Calculated properties

TaMoS4 (space group P-6m2), Re substituting for Mo, 1 in 4 | vdW-DF-cx | average DOS within approximately ±0.4 eV of the Fermi level 0.426 states/eV per atom
TaNbN2 (space group Pmm2) | DFT (PBEsol) (remark: doubtful: the average over energy may be far from the value at the Fermi level itself, and can even change the other way) | average DOS within approximately ±0.4 eV of the Fermi level 0.092 states/eV per atom
Pd4GeSi (space group P-6, #174) | DFT (PBE) | average DOS within approximately ±0.4 eV of the Fermi level 0.236 states/eV per atom
CrMnO4 (space group Cmmm, #65), neutral vacancy on the Mn sublattice, supercell of 24 atoms | DFT (PBEsol) | average DOS within approximately ±0.4 eV of the Fermi level 0.395 states/eV per atom | spin polarization P close to the Fermi level -31.02 % | total spin magnetic moment of the cell 4.301 μ_B | maximum site-projected spin moment 2.142 μ_B
platinum digermanide (PtGe2) (space group Pnnm, #58), neutral antisite Pt on the Ge sublattice, supercell of 24 atoms | DFT (PBEsol) | average DOS within approximately ±0.4 eV of the Fermi level 0.420 states/eV per atom
TiPtSe2Te2 (space group Pm, #6), P at the Se position (next to 1 Pt and 2 Ti), substituted fraction x = 1/8 | r2SCAN+rVV10 | average DOS within approximately ±0.4 eV of the Fermi level 0.229 states/eV per atom
Ba4FeNiO8 (space group Pc, #7) | DFT (PBE) | average DOS within approximately ±0.4 eV of the Fermi level 0.335 states/eV per atom | spin polarization P close to the Fermi level 51.80 % | maximum site-projected spin moment 2.440 μ_B
Hf2TiC3 (space group P-3m1, #164), Zr at the Ti position, substituted fraction x = 1/4 | LAK | average DOS within approximately ±0.4 eV of the Fermi level 0.118 states/eV per atom
SrCuSb (space group P63/mmc, #194), Sn at the Sb position, substituted fraction x = 1/8 | revPBE+D3(BJ) | average DOS within approximately ±0.4 eV of the Fermi level 0.150 states/eV per atom
Au5Sb (space group R32, #155), neutral vacancy on the Au sublattice (next to 9 Au and 3 Sb), supercell of 24 atoms | DFT (PBEsol) (remark: doubtful) | average DOS within approximately ±0.4 eV of the Fermi level 0.300 states/eV per atom
ZrWC (space group P3m1, #156) | DFT (PBE) | average DOS within approximately ±0.4 eV of the Fermi level 0.565 states/eV per atom
Sr2TiNbO6 (space group I4/m, #87) | r2SCAN meta-GGA | average DOS within approximately ±0.4 eV of the Fermi level 0.221 states/eV per atom
V6HgGe (space group Pm-3, #200) | vdW-DF2 (remark: doubtful) | average DOS within approximately ±0.4 eV of the Fermi level 1.386 states/eV per atom | spin polarization P close to the Fermi level -0.25 %
WMoN2 (space group P63/mmc, #194), neutral vacancy on the Mo sublattice, supercell of 32 atoms | DFT-LDA | average DOS within approximately ±0.4 eV of the Fermi level 0.377 states/eV per atom
Co4Al3Fe (space group Im-3m, #229), Mo at the Fe position, substituted fraction x = 1/4 | r2SCAN meta-GGA | average DOS within approximately ±0.4 eV of the Fermi level 0.329 states/eV per atom | spin polarization P close to the Fermi level 49.75 % | total spin magnetic moment of the cell 18.03 μ_B | maximum site-projected spin moment 2.905 μ_B
Pd2Si (space group P31m), neutral H interstitial, 27-atom cell | DFT (PBE) | average DOS within approximately ±0.4 eV of the Fermi level 0.152 states/eV per atom
ZrTiSi2Ge2 (space group P2, #3) | MS2 | average DOS within approximately ±0.4 eV of the Fermi level 0.345 states/eV per atom
Si2GeC (space group P-4m2, #115) | DFT (PBEsol) | average DOS within approximately ±0.4 eV of the Fermi level 0.193 states/eV per atom
SnSi3C4 (space group Cm) | DFT-LDA | average DOS within approximately ±0.4 eV of the Fermi level 0.236 states/eV per atom
TaNbS2Te2 (space group P-6m2) | DFT-LDA (remark: doubtful) | average DOS within approximately ±0.4 eV of the Fermi level 0.796 states/eV per atom
IrRhAl4 (space group I4/mmm, #139), Zn at the Rh position, substituted fraction x = 1/4 | PBE+rVV10L | average DOS within approximately ±0.4 eV of the Fermi level 0.320 states/eV per atom
NaAu2 (space group I41/amd, #141), neutral vacancy on the Au sublattice, (001)-oriented, in-plane biaxial strain of -0.5%, supercell size 24 atoms | DFT (PBE) | average DOS within approximately ±0.4 eV of the Fermi level 0.272 states/eV per atom
Li2Fe2PAs (space group P4mm) | DFT (PBEsol) (remark: doubtful: the average over energy may be far from the value at the Fermi level itself, and can even change the other way) | average DOS within approximately ±0.4 eV of the Fermi level 0.549 states/eV per atom
WGe2 (space group I4/mmm), Mo substituting for W, 1 in 9 | MS2 | average DOS within approximately ±0.4 eV of the Fermi level 0.251 states/eV per atom
CsCl-type ruthenium monosilicide, neutral vacancy on the Ru sublattice, supercell of 32 atoms | DFT (PBEsol) | average DOS within approximately ±0.4 eV of the Fermi level 0.213 states/eV per atom
CdI2-type nickel ditelluride | PW91 | average DOS within approximately ±0.4 eV of the Fermi level 0.538 states/eV per atom
niobium disilicide (NbSi2) (space group P3112, #151), Ta at the Nb position, substituted fraction x = 1/9 | DFT (PBE) | average DOS within approximately ±0.4 eV of the Fermi level 0.325 states/eV per atom
HfRuP (space group P31m) | DFT (PBEsol) | average DOS within approximately ±0.4 eV of the Fermi level 0.496 states/eV per atom
PbGe (space group F-43m), Bi substituting for Pb, 12.5% Bi | r2SCAN meta-GGA | average DOS within approximately ±0.4 eV of the Fermi level 0.187 states/eV per atom
MoVTe4 (space group P-6m2, #187), neutral antisite vanadium on the Te sublattice (next to 3 Mo), supercell of 24 atoms | DFT-LDA | average DOS within approximately ±0.4 eV of the Fermi level 0.504 states/eV per atom | spin polarization P close to the Fermi level -10.57 % | total spin magnetic moment of the cell 2.952 μ_B | maximum site-projected spin moment 0.771 μ_B
MnS2 (space group Fd-3m) | DFT (PBEsol) | average DOS within approximately ±0.4 eV of the Fermi level 0.400 states/eV per atom | spin polarization P close to the Fermi level -9.37 % | maximum site-projected spin moment 2.694 μ_B; vs experiment: MnS2 (Pa-3): ordered moment 5 μB (for Mn, 4.2 K)
Al4HfZrC5 (space group R3m, #160), neutral vacancy on the Al sublattice (site 1 of 4), supercell of 33 atoms | DFT (PBE) | average DOS within approximately ±0.4 eV of the Fermi level 0.272 states/eV per atom